| formula | system | method | remark | binding energy Eb of the nitrogen 1s level with respect to the vacuum level of the surface without adsorbates (calibrated to one measured line) [eV] |
|---|---|---|---|---|
| α-cristobalite SiO2(101) surface with 4.9 single silanol groups per nm² | N atom (in C9H23HfN3; bonded to 2 C and Hf) of the adsorbed product of the step O-Hf(NEtMe)3* + H → O-Hf(NEtMe)2(NMeCHMe)* + H2 (earlier: Hf(NEtMe)4 binds at O-H and loses NEtMe as HNEtMe), adsorbate coverage of 0.61 per nm² | HSE06 ΔSCF on r2SCAN+rVV10 geometries | its lab check passed, but had no case like this; the product may have lower forms | 402.69 |